First-principles data

| Compound | Symmetry | Theory | Mean Rh-site bond distance (CN = 12) [Å] |
|---|---|---|---|
| Co10Rh5Ni | Pm | PBEsol | 2.563 |